Relaxed structures from a DFT study of these cases:
- C on O's site with added H near the interface of amorphous Al2O3 on β-Ga2O3(-201)
- C on O's site near the interface of amorphous Al2O3 on β-Ga2O3(-201)

They can include metastable forms and reference structures, such as a clean host or a free molecule. Learned potentials proposed many of the starting structures, and made any amorphous part.

A periodic cell (Al48CGa60HO161, charge -1), relaxed in HSE06:
271
Lattice="10.5862 0 0 0.3246 10.5813 0 0 0 25.3893" pbc="T T T"
Al 0.461 9.938 0.026
Ga 5.967 8.688 0.115
Ga 3.671 6.661 0.219
Ga 7.831 0.15 0.42
Ga 9.872 2.256 0.35
Ga 1.684 4.239 0.442
O 3.373 4.857 0.814
O 5.445 6.944 0.766
O 7.607 9.08 1.017
O 0.985 2.669 1.071
O 0.398 5.519 1.062
O 4.761 9.957 1.101
O 9.593 0.47 1.169
O 3.881 1.911 1.239
O 6.203 4.021 1.159
O 8.391 6.135 1.161
O 6.65 1.439 1.258
O 2.608 7.696 1.285
O 10.489 8.496 1.307
O 1.845 10.429 1.314
O 8.808 3.39 1.405
Ga 6.449 5.89 2.013
Ga 4.336 3.766 2.085
Ga 2.073 1.605 2.23
Ga 8.689 8.03 2.178
Ga 3.212 9.279 2.166
Ga 1.038 7.195 2.252
Ga 5.062 0.798 2.421
Ga 7.266 2.905 2.482
Ga 9.374 4.952 2.479
Ga 10.843 10.112 2.624
O 2.755 3.22 3.147
O 4.931 5.319 3.111
O 7.112 7.369 3.131
O 3.311 0.389 3.296
O 5.5 2.53 3.332
O 9.894 6.721 3.253
O 7.664 4.642 3.357
O 2.078 6.027 3.418
O 4.291 8.182 3.403
O 1.482 8.835 3.405
O 9.25 9.458 3.431
O 0.62 1.085 3.468
O 6.458 10.252 3.491
O 8.33 1.764 3.583
O 10.527 3.927 3.551
Ga 3.783 6.498 3.964
Ga 5.985 8.537 4.01
Ga 7.791 0.105 4.15
Ga 10.008 2.269 4.147
Ga 1.657 4.361 4.073
Ga 9.761 6.883 5.134
Ga 3.196 0.516 5.163
Ga 5.381 2.647 5.2
Ga 7.568 4.767 5.216
Ga 1.382 8.951 5.254
O 4.904 0.951 5.688
O 7.085 3.074 5.723
O 9.28 5.202 5.698
O 0.866 7.266 5.713
O 3.076 9.418 5.721
O 1.506 4.482 5.931
O 3.676 6.596 5.861
O 8.612 8.053 5.936
O 5.866 8.695 5.882
O 7.691 0.255 5.98
O 2.072 1.712 5.969
O 9.886 2.392 5.985
O 4.233 3.835 5.954
O 6.416 5.952 5.954
O 10.798 10.167 5.97
Ga 4.099 8.345 6.938
Ga 0.508 1.134 6.991
Ga 8.112 2.033 7.007
Ga 2.687 3.247 6.993
Ga 10.298 4.147 6.984
Ga 4.861 5.377 6.964
Ga 1.902 6.233 6.962
Ga 7.058 7.487 6.962
Ga 9.235 9.59 6.984
Ga 6.256 10.481 6.965
O 2.52 7.788 7.933
O 4.699 9.898 7.93
O 9.32 0.786 7.979
O 6.543 1.452 7.965
O 0.923 2.906 7.995
O 8.727 3.597 7.964
O 3.108 5.025 7.992
O 0.345 5.671 7.983
O 5.276 7.124 7.976
O 7.454 9.228 7.964
O 1.554 0.055 8.202
O 3.74 2.178 8.21
O 5.906 4.305 8.216
O 8.095 6.418 8.203
O 10.293 8.505 8.172
Ga 3.249 0.496 8.78
Ga 5.42 2.632 8.81
Ga 7.587 4.758 8.82
Ga 9.779 6.856 8.8
Ga 1.38 8.963 8.78
Ga 9.178 0.941 9.846
Ga 7.319 9.382 9.836
Ga 0.788 3.042 9.867
Ga 2.986 5.149 9.872
Ga 5.175 7.258 9.855
O 9.07 9.777 10.292
O 0.297 1.354 10.387
O 2.495 3.464 10.395
O 4.682 5.584 10.425
O 6.867 7.696 10.406
O 8.033 2.219 10.49
O 6.085 10.577 10.475
O 3.085 0.629 10.623
O 10.226 4.254 10.62
O 3.993 8.433 10.608
O 1.252 9.079 10.628
O 5.292 2.773 10.668
O 7.484 4.93 10.672
O 1.835 6.335 10.668
O 9.683 6.997 10.655
Ga 1.342 0.282 11.633
Ga 6.456 1.557 11.632
Ga 8.667 3.653 11.65
Ga 4.645 9.986 11.625
Ga 3.509 2.412 11.683
Ga 5.7 4.554 11.731
Ga 0.255 5.771 11.688
Ga 7.889 6.641 11.719
Ga 2.452 7.878 11.665
Ga 10.073 8.75 11.693
H 8.298 10.52 11.792
O 1.952 1.827 12.627
O 10.741 10.291 12.64
C 7.549 0.418 12.665
O 4.624 1.172 12.72
O 6.935 3.399 12.739
O 4.116 3.973 12.658
O 6.31 6.095 12.702
O 8.524 8.142 12.676
O 2.875 9.603 12.669
O 9.733 2.62 12.838
O 9.132 5.419 12.777
O 0.686 7.537 12.789
O 5.645 8.894 12.839
O 1.3 4.695 12.862
O 3.449 6.846 12.961
Ga 9.198 0.93 13.367
Ga 0.819 3.021 13.405
Ga 7.344 9.379 13.43
Ga 2.962 5.157 13.465
Ga 5.144 7.277 13.479
Al 2.803 9.73 14.433
Al 4.674 1.195 14.509
Al 6.9 3.37 14.523
Al 9.147 5.483 14.594
Al 0.559 7.646 14.597
O 6.311 1.742 14.99
O 4.458 10.143 14.963
O 8.55 3.865 15.095
O 0.194 5.976 15.125
O 1.318 0.237 15.171
O 9.134 1.017 15.237
O 0.761 2.915 15.237
O 5.675 4.508 15.224
O 2.165 8.236 15.16
O 2.886 5.036 15.275
O 8.024 6.655 15.336
O 5.339 7.354 15.33
O 7.265 9.444 15.305
O 3.545 2.297 15.375
O 9.998 8.756 15.418
Al 6.441 6.05 15.917
Al 1.872 1.71 16.019
Al 7.327 0.657 16.108
Al 4.07 3.888 16.106
Al 9.652 2.707 16.213
Al 5.581 9.038 16.178
Al 10.517 10.358 16.181
Al 1.365 5.151 16.447
Al 8.456 8.293 16.422
Al 2.346 8.31 16.956
O 5.66 0.117 17.083
O 0.137 1.374 17.15
O 7.974 2.239 17.098
O 10.489 4.17 17.191
O 8.732 10.202 17.248
O 3.955 9.036 17.272
O 2.66 4.181 17.442
O 6.919 5.242 17.404
O 1.513 6.785 17.355
O 6.752 8.059 17.363
O 1.05 9.448 17.469
O 2.624 1.027 17.559
O 5.094 3.515 17.684
O 9.31 7.194 17.714
Al 4.106 0.128 17.916
Al 6.974 3.404 18.09
Al 1.1 0.417 18.288
Al 8.195 5.954 18.357
Al 3.814 4.118 18.734
Al 0.327 7.425 18.684
Al 7.79 0.552 18.803
Al 10.213 4.113 18.915
O 8.463 4.268 18.983
Al 6.632 8.276 19.12
O 6.62 1.924 19.186
O 10.705 5.75 19.562
O 2.107 7.908 19.645
O 4.364 0.442 19.672
O 4.171 5.561 19.68
O 7.479 6.807 19.729
O 4.927 8.34 19.726
O 7.545 9.641 19.709
O 9.127 0.691 19.9
O 0.448 2.886 19.875
O 10.304 8.587 19.925
O 1.158 0.181 19.962
O 3.479 2.945 20.014
Al 3.611 7.179 20.123
Al 5.209 2.067 20.284
Al 1.927 3.072 20.824
Al 1.228 9.109 20.844
Al 4.409 9.713 20.797
Al 10.514 1.28 20.899
Al 9.054 9.613 20.856
O 5.802 3.719 20.989
Al 0.32 5.822 21.305
Al 5.024 5.299 21.352
Al 7.984 6.496 21.396
O 1.66 4.662 21.676
O 9.234 5.237 21.843
O 4.091 6.865 21.809
O 2.911 9.431 21.771
O 8.644 8.031 21.921
O 10.594 10.244 21.92
O 5.398 1.475 21.982
O 1.563 1.83 21.961
O 0.897 7.317 22.01
O 6.406 6.241 22.081
O 5.535 9.324 22.09
O 9.485 2.209 22.245
O 8.14 10.538 22.334
Al 6.156 0.069 22.751
Al 5.601 3.135 22.77
O 4.285 4.414 22.781
Al 5.481 7.649 22.824
Al 8.882 3.735 22.904
Al 9.262 0.643 23.214
Al 2.642 4.763 23.173
O 7.187 3.695 23.5
Al 3.103 9.413 23.557
Al 1.73 1.722 23.681
Al 0.973 7.372 23.737
Al 8.623 8.303 23.663
O 6.915 7.974 23.984
O 3.048 0.535 24.105
O 2.05 3.412 24.151
O 2.193 6.137 24.216
O 9.859 7.046 24.241
O 4.266 8.164 24.187
O 1.526 8.952 24.263
O 0.234 1.027 24.359
O 5.268 2.415 24.413
O 9.742 4.153 24.409
O 9.418 9.728 24.402
O 6.189 10.499 24.502
O 8.258 1.669 24.682
Al 4.486 0.969 25.15
Al 6.816 2.873 25.155
Al 9.582 5.661 25.297

A periodic cell (Al48CGa60HO161, charge +6, net moment 1 μB), relaxed in HSE06:
271
Lattice="10.5862 0 0 0.3246 10.5813 0 0 0 25.3893" pbc="T T T"
Al 0.527 9.929 0.011
Ga 3.745 6.65 0.227
Ga 6.029 8.67 0.175
Ga 9.97 2.255 0.313
Ga 7.907 0.137 0.396
Ga 1.762 4.238 0.362
O 3.443 4.848 0.788
O 5.502 6.935 0.812
O 1.081 2.669 1.028
O 7.683 9.075 1.033
O 9.665 0.476 1.14
O 6.271 4.012 1.141
O 0.478 5.495 1.063
O 4.826 9.941 1.101
O 6.742 1.426 1.232
O 3.948 1.899 1.207
O 8.445 6.094 1.157
O 2.663 7.684 1.268
O 10.534 8.499 1.303
O 1.913 10.428 1.291
O 8.875 3.376 1.369
Ga 4.398 3.755 2.013
Ga 6.516 5.863 2.006
Ga 3.248 9.271 2.146
Ga 2.144 1.601 2.192
Ga 1.083 7.176 2.194
Ga 8.753 8.026 2.185
Ga 5.121 0.76 2.361
Ga 7.349 2.888 2.429
Ga 9.416 4.948 2.475
Ga 0.311 10.112 2.593
O 4.989 5.275 3.131
O 7.178 7.353 3.146
O 5.564 2.506 3.235
O 2.849 3.199 3.167
O 9.933 6.719 3.232
O 3.382 0.399 3.287
O 7.704 4.604 3.354
O 2.105 6.043 3.402
O 4.327 8.197 3.403
O 1.54 8.838 3.374
O 0.682 1.078 3.453
O 10.556 3.93 3.548
O 9.314 9.468 3.453
O 6.483 10.28 3.538
O 8.342 1.793 3.633
Ga 3.822 6.5 3.874
Ga 1.697 4.359 3.982
Ga 6.032 8.534 3.958
Ga 7.838 0.109 4.132
Ga 10.06 2.259 4.09
Ga 5.407 2.637 5
Ga 3.214 0.548 5.12
Ga 9.767 6.907 5.078
Ga 7.557 4.776 5.179
Ga 1.403 8.972 5.19
O 9.253 5.241 5.699
O 0.844 7.319 5.726
O 3.069 9.476 5.743
O 4.899 1.051 5.801
O 6.996 3.109 5.84
O 3.672 6.612 5.812
O 2.072 1.728 5.939
O 9.89 2.398 5.95
O 1.525 4.506 5.87
O 6.421 5.99 5.911
O 8.631 8.088 5.912
O 5.88 8.728 5.866
O 7.666 0.316 6.009
O 10.816 10.171 5.966
O 4.38 3.702 6.143
Ga 0.532 1.128 6.923
Ga 8.198 2.03 6.93
Ga 10.276 4.179 6.909
Ga 4.846 5.534 6.907
Ga 1.898 6.264 6.88
Ga 7.087 7.507 6.887
Ga 4.086 8.397 6.903
Ga 9.265 9.589 6.941
Ga 6.267 10.403 6.887
Ga 2.558 3.28 6.95
Ga 5.238 2.846 7.713
O 0.865 2.929 7.943
O 8.716 3.589 7.946
O 3.088 5.066 7.923
O 5.267 7.194 7.943
O 2.54 7.796 7.938
O 4.73 9.933 7.943
O 9.325 0.785 7.96
O 0.36 5.668 7.962
O 7.482 9.254 7.952
O 1.551 0.113 8.239
O 6.474 1.554 8.175
O 5.832 4.476 8.225
O 8.084 6.469 8.18
O 10.268 8.562 8.227
O 3.605 2.272 8.256
Ga 3.267 0.536 8.734
Ga 7.568 4.793 8.693
Ga 9.792 6.863 8.722
Ga 1.395 8.989 8.716
Ga 9.3 0.874 9.792
Ga 0.721 3.113 9.767
Ga 2.909 5.245 9.752
Ga 5.128 7.256 9.789
Ga 7.396 9.259 9.796
Ga 6.362 1.622 10.144
O 0.335 1.425 10.407
O 2.379 3.604 10.385
O 6.812 7.655 10.402
O 9.007 9.853 10.419
O 8.09 2.102 10.516
O 4.564 5.636 10.459
O 6.176 10.477 10.489
O 3.229 0.659 10.646
O 10.155 4.29 10.558
O 7.436 4.901 10.585
O 1.77 6.397 10.633
O 9.62 7.034 10.602
O 4.009 8.436 10.642
O 1.245 9.163 10.599
O 5.163 2.841 10.811
Ga 3.4 2.451 11.411
Ga 8.652 3.7 11.54
Ga 5.71 4.577 11.538
Ga 1.344 0.302 11.597
Ga 0.181 5.821 11.594
Ga 7.846 6.637 11.64
Ga 2.402 7.925 11.603
Ga 10.062 8.77 11.595
Ga 4.725 9.896 11.614
O 1.993 1.864 12.573
O 8.507 8.208 12.599
O 2.863 9.662 12.623
O 10.599 10.363 12.574
O 9.001 5.451 12.713
O 6.245 6.051 12.688
O 0.623 7.611 12.729
O 9.572 2.637 12.814
O 3.965 3.995 12.833
O 1.126 4.707 12.801
O 7.188 0.729 12.906
O 5.727 8.86 12.923
O 4.996 1.087 12.986
O 3.33 6.889 12.957
Ga 9.069 0.948 13.247
Ga 0.734 2.989 13.313
Ga 5.037 7.233 13.439
C 6.136 1.113 13.489
Ga 2.678 5.293 13.463
H 4.38 3.501 13.551
Ga 7.354 8.659 13.871
Al 2.68 9.798 14.367
Al 8.884 5.62 14.511
Al 0.38 7.789 14.506
O 6.188 1.511 14.768
O 4.277 10.131 14.982
O 1.238 0.366 15.079
O 9.016 0.936 15.072
O 0.623 2.996 15.14
O 10.514 6.16 15.056
O 7.778 7.021 15.057
O 1.972 8.351 15.121
O 8.448 4.135 15.334
O 2.537 5.166 15.277
O 5.159 7.519 15.312
O 9.842 8.891 15.364
O 7.136 9.621 15.409
Al 4.518 1.117 15.473
O 3.427 2.471 15.518
O 5.486 4.729 15.744
Al 7.485 0.743 16.045
Al 10.594 10.455 16.001
Al 1.656 1.815 16.095
Al 9.589 2.909 16.135
Al 3.795 4.187 16.054
Al 6.351 6.491 16.125
Al 5.312 9.13 16.238
Al 1.036 5.442 16.314
Al 6.939 3.918 16.596
Al 8.459 8.513 16.611
O 7.814 2.346 16.845
Al 2.159 8.43 16.926
O 5.132 0.401 16.994
O 10.544 1.499 16.992
O 10.545 4.279 17.199
O 7.321 5.549 17.238
O 1.387 6.884 17.316
O 3.768 9.057 17.336
O 8.573 10.271 17.306
O 6.611 8.111 17.372
O 0.874 9.586 17.418
O 2.323 1.105 17.617
O 3.107 4.287 17.609
O 9.319 7.355 17.75
Al 3.678 0.113 18.084
O 5.871 3.632 18.172
Al 0.623 0.541 18.445
Al 8.474 5.961 18.47
Al 4.285 4.106 18.82
Al 0.375 7.455 18.764
Al 10.398 4.066 18.937
Al 8.005 0.37 18.968
O 8.613 4.193 19.077
Al 6.679 8.174 19.221
Al 7.105 3.346 19.441
O 9.604 0.851 19.47
O 6.833 1.6 19.523
O 10.626 5.772 19.546
O 4.327 0.281 19.724
O 2.134 7.789 19.659
O 0.723 2.848 19.76
O 4.42 5.553 19.759
O 7.576 6.707 19.795
O 4.973 8.251 19.757
O 7.758 9.471 19.781
O 1.345 0.063 19.954
O 3.775 2.865 20.012
O 10.361 8.572 19.994
Al 3.653 7.082 20.183
Al 5.189 1.731 20.318
Al 2.16 3.044 20.77
O 6.196 3.764 20.912
Al 1.332 9.054 20.881
Al 4.433 9.556 20.881
Al 0.147 1.228 20.952
Al 9.133 9.348 21.09
Al 0.414 5.776 21.313
Al 5.198 5.313 21.391
Al 8.082 6.402 21.501
O 1.819 4.654 21.566
O 2.959 9.324 21.834
O 1.7 1.815 21.912
O 9.347 5.153 21.852
O 4.169 6.806 21.878
O 10.639 10.224 21.873
O 5.484 1.445 22.015
O 0.951 7.277 22.02
O 9.579 2.164 22.149
O 8.731 7.913 22.074
O 5.643 9.266 22.098
O 6.506 6.222 22.177
O 8.223 10.526 22.252
O 4.402 4.266 22.61
Al 6.255 0.012 22.777
Al 5.741 3.074 22.799
Al 9.008 3.66 22.923
Al 5.557 7.621 22.912
Al 2.786 4.748 23.103
Al 9.323 0.63 23.21
O 7.303 3.672 23.487
Al 3.152 9.373 23.628
Al 1.833 1.708 23.661
Al 1.05 7.313 23.758
Al 8.694 8.192 23.839
O 3.133 0.508 24.085
O 2.17 3.403 24.079
O 6.973 7.942 24.058
O 2.296 6.086 24.18
O 4.334 8.143 24.228
O 0.316 1.005 24.301
O 9.948 6.962 24.29
O 1.568 8.909 24.272
O 5.368 2.408 24.414
O 9.876 4.065 24.417
O 9.474 9.7 24.381
O 6.282 10.484 24.511
O 8.348 1.643 24.622
Al 4.564 0.964 25.122
Al 6.918 2.856 25.162
Al 9.652 5.57 25.323

A periodic cell (Al48CGa60HO161, charge +6, net moment 1 μB), relaxed in HSE06:
271
Lattice="10.5862 0 0 0.3246 10.5813 0 0 0 25.3893" pbc="T T T"
Al 0.541 9.902 0
Ga 6.035 8.63 0.131
Ga 3.751 6.616 0.211
Ga 9.973 2.221 0.306
Ga 7.913 0.094 0.383
Ga 1.77 4.202 0.363
O 3.445 4.815 0.804
O 5.506 6.9 0.801
O 1.08 2.64 1.041
O 7.677 9.038 1.028
O 9.668 0.437 1.142
O 6.28 3.972 1.136
O 0.482 5.461 1.063
O 4.833 9.904 1.094
O 6.742 1.379 1.236
O 3.951 1.864 1.206
O 8.449 6.055 1.154
O 2.669 7.643 1.27
O 10.533 8.46 1.308
O 1.915 10.395 1.298
O 8.884 3.329 1.387
Ga 4.399 3.713 2.01
Ga 6.512 5.825 1.994
Ga 3.254 9.235 2.131
Ga 2.142 1.563 2.192
Ga 1.082 7.139 2.191
Ga 8.749 7.985 2.173
Ga 5.127 0.717 2.351
Ga 7.349 2.843 2.423
Ga 9.411 4.906 2.472
Ga 10.89 10.073 2.59
O 4.989 5.238 3.132
O 7.176 7.311 3.147
O 5.562 2.468 3.234
O 2.849 3.157 3.185
O 9.92 6.676 3.238
O 3.381 0.366 3.286
O 7.699 4.558 3.363
O 2.096 6.006 3.408
O 4.32 8.164 3.405
O 1.53 8.801 3.379
O 0.674 1.038 3.469
O 9.307 9.424 3.466
O 10.543 3.895 3.567
O 6.472 10.244 3.556
O 8.327 1.756 3.654
Ga 3.815 6.463 3.862
Ga 1.688 4.322 3.982
Ga 6.027 8.491 3.951
Ga 7.832 0.068 4.141
Ga 10.048 2.221 4.098
Ga 5.382 2.601 4.992
Ga 3.185 0.522 5.11
Ga 9.735 6.869 5.078
Ga 7.533 4.729 5.183
Ga 1.371 8.944 5.19
O 9.22 5.207 5.724
O 0.807 7.292 5.73
O 4.87 1.025 5.819
O 3.656 6.585 5.807
O 3.037 9.456 5.751
O 6.959 3.068 5.873
O 1.498 4.481 5.875
O 6.402 5.944 5.922
O 5.859 8.68 5.866
O 7.636 0.273 6.029
O 2.046 1.695 5.954
O 9.85 2.365 5.967
O 8.601 8.031 5.951
O 10.778 10.133 5.989
O 4.358 3.677 6.136
Ga 0.494 1.099 6.928
Ga 2.529 3.259 6.95
Ga 10.235 4.151 6.93
Ga 4.821 5.498 6.905
Ga 1.862 6.233 6.87
Ga 7.062 7.442 6.918
Ga 4.057 8.353 6.885
Ga 6.238 10.34 6.862
Ga 8.168 1.993 6.957
Ga 9.233 9.543 6.967
Ga 5.227 2.819 7.69
O 0.829 2.902 7.942
O 3.06 5.047 7.912
O 5.248 7.157 7.938
O 2.505 7.764 7.923
O 4.712 9.898 7.944
O 9.278 0.751 7.995
O 8.684 3.544 8.004
O 0.327 5.636 7.987
O 7.44 9.21 7.975
O 1.509 0.079 8.238
O 6.453 1.546 8.226
O 3.587 2.257 8.248
O 5.803 4.443 8.25
O 8.035 6.399 8.258
O 10.226 8.513 8.255
Ga 3.228 0.518 8.668
Ga 1.361 8.948 8.717
Ga 7.524 4.723 8.794
Ga 9.75 6.817 8.769
Ga 2.843 5.25 9.732
Ga 9.248 0.855 9.827
Ga 0.651 3.111 9.759
Ga 5.103 7.211 9.776
Ga 7.354 9.232 9.814
Ga 6.32 1.64 10.162
O 2.319 3.6 10.338
O 0.292 1.418 10.402
O 4.504 5.613 10.446
O 6.768 7.625 10.437
O 8.963 9.828 10.441
O 3.918 8.402 10.519
O 3.21 0.662 10.595
O 8.044 2.049 10.637
O 10.097 4.293 10.566
O 1.712 6.387 10.633
O 1.197 9.14 10.59
O 6.183 10.493 10.576
O 7.339 4.737 10.72
O 9.549 7.009 10.658
O 5.112 2.847 10.831
Ga 3.34 2.46 11.348
Ga 4.588 9.848 11.465
Ga 1.295 0.297 11.592
Ga 8.668 3.67 11.616
Ga 5.581 4.577 11.599
Ga 10.722 5.813 11.636
Ga 2.353 7.913 11.592
Ga 10.016 8.746 11.63
Ga 7.787 6.656 11.77
O 1.99 1.871 12.545
O 8.411 8.269 12.648
O 2.829 9.669 12.574
O 10.627 10.326 12.578
O 6.177 6.055 12.674
O 0.592 7.579 12.741
O 9.594 2.582 12.816
O 3.919 4.074 12.774
O 1.125 4.702 12.793
O 8.959 5.432 12.775
O 5.632 9.003 12.783
O 3.374 6.948 12.918
O 6.716 3.171 13.104
Ga 9.055 0.876 13.26
O 5.097 1.643 13.444
Ga 0.744 2.987 13.353
Ga 2.657 5.382 13.448
Ga 5.094 7.341 13.446
Ga 7.309 9.479 13.439
H 4.112 3.432 13.472
C 6.095 2.365 13.795
Al 2.671 9.828 14.342
Al 0.422 7.769 14.538
Al 8.936 5.618 14.619
O 4.268 10.194 14.9
O 1.218 0.381 15.053
O 9.009 0.998 15.087
O 6.322 2.188 15.116
O 10.601 6.127 15.076
O 2.019 8.356 15.099
O 0.663 3.017 15.166
O 2.584 5.195 15.242
O 6.989 9.958 15.175
Al 4.623 1.184 15.29
O 7.935 6.967 15.269
O 5.252 7.587 15.263
O 8.49 4.106 15.383
O 9.893 8.888 15.352
O 3.437 2.489 15.5
O 5.486 4.802 15.699
Al 3.827 4.2 16.023
Al 10.577 10.459 16.03
Al 7.491 0.816 16.101
Al 1.706 1.806 16.085
Al 6.396 6.502 16.124
Al 5.365 9.221 16.127
Al 9.639 2.918 16.215
Al 1.132 5.41 16.361
Al 6.915 3.841 16.501
Al 8.557 8.328 16.529
O 5.184 0.462 16.887
Al 2.219 8.45 16.915
O 10.59 1.489 16.997
O 7.955 2.363 17.033
O 10.595 4.271 17.234
O 8.601 10.207 17.222
O 7.231 5.468 17.295
O 1.459 6.894 17.311
O 6.692 8.161 17.295
O 3.837 9.1 17.27
O 0.924 9.59 17.403
O 2.362 1.115 17.616
O 3.073 4.326 17.56
O 9.388 7.254 17.754
Al 3.768 0.162 18.008
O 5.8 3.508 18.074
Al 0.69 0.531 18.437
Al 8.444 5.911 18.441
Al 4.257 4.072 18.77
Al 0.436 7.396 18.774
Al 8.059 0.334 18.904
Al 10.422 4.059 18.969
O 8.639 4.2 19.113
Al 6.724 8.185 19.157
Al 7.127 3.277 19.288
O 9.645 0.8 19.449
O 6.875 1.542 19.484
O 10.739 5.731 19.575
O 2.191 7.781 19.65
O 4.388 0.29 19.671
O 4.45 5.522 19.706
O 5.018 8.241 19.71
O 7.815 9.451 19.746
O 0.727 2.813 19.78
O 7.598 6.714 19.764
O 1.383 0.053 19.959
O 3.761 2.848 19.983
O 10.413 8.536 19.982
Al 3.712 7.063 20.144
Al 5.242 1.762 20.29
Al 2.175 3.01 20.774
O 6.182 3.675 20.798
Al 4.471 9.56 20.824
Al 0.167 1.201 20.937
Al 1.38 9.038 20.858
Al 9.17 9.323 21.055
Al 5.232 5.252 21.331
Al 0.461 5.745 21.333
Al 8.115 6.376 21.456
O 1.847 4.61 21.591
O 4.213 6.761 21.838
O 3.006 9.308 21.809
O 1.717 1.785 21.921
O 9.38 5.131 21.851
O 10.663 10.197 21.865
O 5.498 1.408 21.994
O 0.996 7.248 22.027
O 8.765 7.883 22.044
O 6.542 6.158 22.134
O 5.667 9.229 22.06
O 9.598 2.131 22.151
O 8.245 10.482 22.25
O 4.438 4.226 22.582
Al 6.595 10.552 22.75
Al 5.752 3.02 22.785
Al 9.023 3.634 22.901
Al 5.585 7.574 22.861
Al 2.828 4.708 23.103
Al 9.341 0.594 23.193
O 7.312 3.624 23.458
Al 3.183 9.343 23.598
Al 1.847 1.677 23.66
Al 1.083 7.286 23.758
Al 8.719 8.162 23.801
O 6.997 7.897 24.026
O 3.145 0.475 24.084
O 2.199 3.37 24.091
O 2.336 6.055 24.181
O 4.365 8.11 24.202
O 0.328 0.978 24.309
O 9.975 6.937 24.285
O 1.601 8.883 24.272
O 5.377 2.372 24.409
O 9.869 4.031 24.421
O 9.492 9.666 24.378
O 6.29 10.443 24.492
O 8.352 1.609 24.629
Al 4.575 0.926 25.114
Al 6.929 2.821 25.143
Al 9.662 5.546 25.313
